{"compound": "Al5P3As2", "space_group": "R3m", "method": "HSE06", "cell volume per atom [A^3/atom]": 21.5}
{"compound": "Ti4RhPd", "space_group": "P4/mmm", "method": "mBEEF", "cell volume per atom [A^3/atom]": 15.5}